AMSET without the carriers' screening of phonons (r2SCAN's bands fitted to HSE06's, with spin-orbit coupling) gives MgCdTeSe (R3m) a share of polar phonons in the pure crystal's scattering of electrons at 600 K of 97 %, a ratio of the best axis's peak power factor with electrons at 600 K by AMSET to the worst axis's at that doping of 1.1, a peak power factor with electrons at 600 K by AMSET along the best axis of 4.1 μW/(cm K²), a conductivity with 10¹⁹ electrons per cm³ at 600 K by AMSET of 117 S/cm and a mobility with 10¹⁹ electrons per cm³ at 600 K by AMSET of 73 cm²/(V s).

r2SCAN gives the (221) surface of SrO (Pm-3m) (remark: perhaps lowered by a distortion) a surface energy of 0.56 J/m2.

first-order quasi-harmonic phonons in HSE06 (with r2SCAN's k-mesh correction) gives AlSiCN (P3m1) a volume at 300 K with vibrations by HSE06 of 10.44 Å³ per atom and a share of the positive part of the expansion at 300 K that modes with a negative Grüneisen parameter cancel, by HSE06 of 0.00 %.

HSE06 predicts that Ca₇Sn₃O₂ (Cmmm) has a density of 3.91 g/cm³ and an energy above competing phases of 96 meV/atom.

r2SCAN predicts that a (102)-oriented surface of Sc₂IrGa (P4/mmm) has a work function of 3.78 eV.

Boltzmann equation in the hybrid HSE06 predicts that GaAlSb₂ (R3m) has a share of the lattice thermal conductivity that is tunnelling between modes at 300 K by the Boltzmann equation in HSE06 of 0.12 %, a ratio of the best direction's lattice thermal conductivity to the worst's at 300 K by the Boltzmann equation in HSE06 of 1.07, a lattice thermal conductivity in its worst direction at 300 K by the Boltzmann equation in HSE06 of 41.38 W/(m K), a mean width of the phonons, as a share of their frequency, at 300 K by the Boltzmann equation in HSE06 of 0.36 %, a mean lattice thermal conductivity at 300 K by the Boltzmann equation in HSE06 of 43.23 W/(m K) and a mean lattice thermal conductivity in HSE06 at 300 K in grains of 20 nm of 4.35 W/(m K).

r2SCAN+U predicts that Ra₄MnTiO₈ (Cmmm) has a density of 8.41 g/cm³ and an energy above competing phases of 50 meV/atom.

PBEsol predicts that Ru5Si3 (Pbam) has a volume of 12.8 Å³/atom.

r2SCAN, from the optical spectrum predicts that La2NiP2 (P63/mmc) has a plasma energy of the free electrons of 1.86 eV.

r2SCAN predicts that Cs₄IrO₅ (I4) has a volume of 23.2 Å³/atom.

PBEsol gives TiNbO4 (Cmmm) a density of 5.15 g/cm³, an energy above competing phases of 19 meV/atom and a states at Fermi level of 0.64 per eV per atom.

vdW-DF3-opt2 predicts that Nb₂S (P4/nmm) has a volume of 16.9 Å³/atom.

r2SCAN, from the optical spectrum gives ZrHg (P4/mmm) a plasma energy of the free electrons of 5.64 eV.

r2SCAN gives Tl₅Pb₄ (I4/mmm) a shear modulus of 7 GPa and a Young's modulus of 19 GPa.

r2SCAN gives a (110)-oriented surface of Cd₄OS₃ (P-43m) a surface energy of 0.46 J/m2.

r2SCAN predicts that a (111)-oriented surface of ZnGa₅O₈ (F-43m) has a surface energy of 0.20 J/m2.